formula & case & functional & remark & r(Si_attacked–H_leaving) [angstrom] & distance from the molecule-derived Br to the attacked Si site [angstrom] & d(Br_molecule–H_transferred) [angstrom] & internuclear distance r between the leaving and transferred H atoms [angstrom] \\
\hline
Si52N56H16 supercell representing Si-rich amorphous SiN:H with 13 at% H & reaction Si-H + HBr → Si-Br + H2 of one molecule with one Si-H bond, at one 1.48 Å bond picked as typical, with the attacked Si bonded to 1 H, 2 N and 1 Si, and the leaving H to 1 Si, with the molecule beside it, before it reacts & r2SCAN+rVV10 & the glass is a bond-switching model; other bonds change too; the molecule is no longer intact at the start & 5.47 & 3.69 & 2.76 & 4.25 \\